DFT results

With hybrid DFT (HSE06), we obtain for monoclinic BaBi2S5Sr (Cm, No. 8) (remark: doubtful: it includes the strain energy of another functional's geometry) a mixing enthalpy with respect to C2/m Ba2Bi2S5 and C2/m Sr2Bi2S5 of 2.229 meV atom⁻¹.